Ba2AuIn4Ge3 in C222, Bi substituting for Ge (4-fold site), 1 in 9 by r2SCAN+SOC (remark: doubtful: it includes the strain energy of another functional's geometry) -> energy of substitution 0.1 eV
intermetallic ScHf3Pt2 (010) surface in Pmc21, 8.1 Å thick layer by r2SCAN+SOC -> calculated bandgap energy 0.0 eV
Nb4O5 in P42/nmc, (001) surface, 4.8 Å film by r2SCAN -> vacuum work function 4.2 eV
potassium lithium zinc oxide KLiZnO2 in C2/m, (100) face, 9.3 Å thick layer by OFR2 -> E_vac − E_CBM 1.2 eV
rubidium chromium selenide RbCrSe2 in R-3m, (11-20) face, 7.6 Å thick layer by r2SCAN -> net spin moment 0.8 μB per atom
PS4Sc5 in Immm, neutral sulfur interstitial (S_{i}), pure-element reservoirs, 30-atom supercell by HSE06 (remark: doubtful: it includes the strain energy of another functional's geometry) -> formation enthalpy 2.6 eV
yttrium palladium zinc germanide YPdZnGe2 in I-4m2, aluminum dopant on a germanium site (AlGe), 1 of 10 replaced by BEEF-vdW -> DOS within ~0.4 eV of EF 0.251 states/eV per atom
Mg2S2SeZn (110) surface in Cmc21, 18.0 Å thick layer by HSE06 -> E_vac − E_CBM 3.1 eV
lanthanum copper oxide LaCuO3 in Ama2 by vdW-DF3-opt1 -> calculated minimum direct energy gap 1.195 eV
W8Cr in I4/mmm, (100) surface, 9.4 Å film by HISS -> vacuum work function 4.2 eV
S7TeVW3 in P3m1, gallium dopant on a tungsten site (Ga_{W}) (site 1 of 3), 1 of 12 replaced by r2SCAN+D3(BJ) -> DOS within ~0.4 eV of EF 0.205 states/eV per atom, electron spin polarization in an energy window around EF -14.71 %, cell spin magnetic moment 3.947 Bohr magnetons, highest spin magnetic moment among all atomic sites 1.044 Bohr magnetons
CsLi2Sb in Pmmn, (100) surface, 9.5 Å film by HSE06 -> E_vac − E_CBM 2.0 eV